Computed values

* Cu$_6$AlPb (space group #25): PET-OMAD-S (machine-learned potential) formation energy from the elements 0.0 eV per atom